DFT results

RPBE//r2SCAN+rVV10 predicts that the reaction SiHCl3(g) → SiHCl2* + Cl* (dissociative adsorption) at the two atoms of one dimer (bare Si and bare Si) on otherwise chlorine-covered silicon (001)-(2×1) surface (2.36 nm² simulation cell) (remark: r2SCAN+rVV10 missed its lab check on barriers) has an activation barrier (from the adsorbed state) of 0.35 eV, a transition-state energy (relative to the separated reactants) of 0.58 eV, a reverse barrier of 1.50 eV and an overall barrier (largest rise from any state to a later one) of 0.58 eV.
r2SCAN+rVV10 predicts that the reaction O-H* + Y(MeCp)3 → O-Y(MeCp)2* + MeCpH (first ligand exchange) on α-cristobalite SiO₂(101) with 4.9 single Si-OH groups per nm² (1.63 nm² simulation cell) (remark: this method missed its lab check on barriers) has an activation barrier (from the adsorbed state) of 0.57 eV, a transition-state energy (relative to the separated reactants) of -0.84 eV, a reverse barrier (from the adsorbed products) of 0.74 eV and an overall barrier (largest rise from any state to a later one, desorption included) of 0.78 eV.